{"compound": "Sr2Ca3Mg2", "space_group": "Cmmm", "method": "r2SCAN", "plasma frequency [eV]": 3.17, "v_F,rms [×10⁵ m/s]": 4.15, "resistivity–mean free path product (ρλ) [×10⁻¹⁶ Ω m²]": 23.1, "minimum plasma energy ħω_p [eV]": 1.75, "maximum Drude plasma frequency [eV]": 3.71, "ρ_0λ along the best axis [×10⁻¹⁶ Ω m²]": 17.3}